We ran r2SCAN meta-GGA on Ni2FeSe4 (space group C2/m) and found that its slope of ln(magnetic moment) vs. ln(volume) is 1.11 and its bulk modulus B is 67.4 GPa.
We ran r2SCAN meta-GGA on Fe3Ni3Pd2 (space group Pmmm) and found that its slope of ln(magnetic moment) vs. ln(volume) is 0.54 and its bulk modulus B is 186 GPa.
We ran r2SCAN meta-GGA on La4CoPt3 (space group Pmm2) and found that its slope of ln(magnetic moment) vs. ln(volume) is 2.58 and its bulk modulus B is 74.5 GPa.
We ran r2SCAN meta-GGA on Pd3CrO6 (space group Cmmm) and found that its slope of ln(magnetic moment) vs. ln(volume) is 0.59 and its bulk modulus B is 197 GPa.
When Co2RhSe4 (space group P-1) is calculated with r2SCAN meta-GGA, the slope of ln(magnetic moment) vs. ln(volume) is 2.00 and the bulk modulus B is 86.3 GPa.
We ran r2SCAN meta-GGA on CoHf2N2 (space group I4/mmm) and found that its slope of ln(magnetic moment) vs. ln(volume) is 2.03 and its bulk modulus B is 254 GPa.
When Mn3FeSi4 (space group R3) is calculated with r2SCAN meta-GGA, the slope of ln(magnetic moment) vs. ln(volume) is 1.16 and the bulk modulus B is 188 GPa.
We ran r2SCAN meta-GGA on Sc2Fe3Ga (space group R-3m) and found that its slope of ln(magnetic moment) vs. ln(volume) is 0.98 and its bulk modulus B is 108 GPa.
When LaZnIn (space group P63/mmc) is calculated with r2SCAN meta-GGA, the slope of ln(magnetic moment) vs. ln(volume) is -2.92 and the bulk modulus B is 55.9 GPa.
When Fe4RhIr3 (space group Pmmm) is calculated with r2SCAN meta-GGA, the slope of ln(magnetic moment) vs. ln(volume) is 0.43 and the bulk modulus B is 246 GPa.
When Ba6MgIn5 (space group Cmmm) is calculated with r2SCAN meta-GGA, the slope of ln(magnetic moment) vs. ln(volume) is 3.04 and the bulk modulus B is 22.4 GPa.
We ran r2SCAN+U on FeTiIrO6 (space group P-31c) and found that its slope of ln(magnetic moment) vs. ln(volume) is 0.35 and its bulk modulus B is 190 GPa.
When Hf4Fe2Sn5 (space group P2/m) is calculated with r2SCAN meta-GGA, the slope of ln(magnetic moment) vs. ln(volume) is 2.30 and the bulk modulus B is 100 GPa.
We ran r2SCAN meta-GGA on Sr2Ca6Pd (space group Fm-3m) and found that its slope of ln(magnetic moment) vs. ln(volume) is 1.28 and its bulk modulus B is 17.8 GPa.
When Mo2CoNi (space group Pmm2) is calculated with r2SCAN meta-GGA, the slope of ln(magnetic moment) vs. ln(volume) is 3.21 and the bulk modulus B is 237 GPa.
We ran r2SCAN meta-GGA on PdPt3Ag2 (space group P-3m1) and found that its slope of ln(magnetic moment) vs. ln(volume) is 1.12 and its bulk modulus B is 193 GPa.